Simulation summary

formula	symmetry	case	method	calculated lowest direct band-gap energy E_dir [eV]
SnCd2S2Te	P3m1, No. 156	with the lattice vectors of Cd2ZnS2Te	DFT-HSE06	1.353